Simulation summary

Cs2La2SSe3 (space group P3m1) / PBEsol / a-axis lattice constant 4.386 Å / unit-cell parameter c 16.29 Å / density 4.970 g cm⁻³ / mean distance to the closest neighbouring atom 3.114 Å
BaVMnP2 (space group I-4m2, #119), -1.5% (001) biaxial strain / PBEsol (remark: doubtful) / a-axis lattice constant 3.719 Å / unit-cell parameter c 13.25 Å / density 5.530 g cm⁻³ / mean distance to the closest neighbouring atom 2.514 Å / shortest Ba nearest-neighbour distance 3.250 Å / longest center-to-vertex distance in the Ba coordination polyhedron 3.250 Å
Zr3Ga3Al2 (space group Pmmm, #47), -0.75% (100) biaxial strain / r²SCAN / a-axis lattice constant 4.043 Å / b-axis length 4.172 Å / unit-cell parameter c 8.522 Å / density 6.200 g cm⁻³ / mean distance to the closest neighbouring atom 2.842 Å / shortest Ga nearest-neighbour distance 2.782 Å
W3ZrS6Te2 (space group Imm2, #44), uniaxial strain ε = +1% along [001] / r2SCAN+D3(BJ) / a-axis lattice constant 3.331 Å / b-axis length 25.89 Å / unit-cell parameter c 5.865 Å / density 7.162 g cm⁻³ / mean distance to the closest neighbouring atom 2.480 Å / shortest Te nearest-neighbour distance 2.729 Å